Simulation summary

Al1 As1 B1 Sb1 (R3m, no. 160) by PBE+D3(BJ) → calculated band gap 0.77 eV
Fe2 Mn1 (P3̄m1, no. 164) by PET-OMat-S (machine-learned potential) (remark: not the ground state) → formation energy 0.07 eV per atom
C5 Hf2 Ta3 (R3̄m, no. 166), under uniaxial strain of -1% in the [11̄00] direction by PBEsol → volume 11.4 Å³ per atom
titanium monofluoride (TiF) (F4̄3m, no. 216), pressure: 10 GPa by LDA → density 4.508 g/cm³, mean distance to the nearest neighbour 2.000 Å, shortest distance from Ti to another atom 2.000 Å
ordered SnS₁.₅Se₀.₅ (Cm, no. 8), +1.5% (100) biaxial strain by PBE+D3(BJ) → volume 23.7 Å³ per atom
Si7 Sn5 (P3m1, no. 156), +1.6% (101̄0) biaxial strain by r2SCAN → calculated band gap 0.00 eV
sodium chloride (NaCl), under uniaxial strain of +2% in the [001] direction by HSE06@PBE → calculated band gap 6.43 eV; vs measured: unstrained NaCl (Fm-3m): band gap 9.0 eV (approximate, optical absorption)
Au1 Cl2 Na1 (P3m1, no. 156) by PBE → formation energy -0.85 eV per atom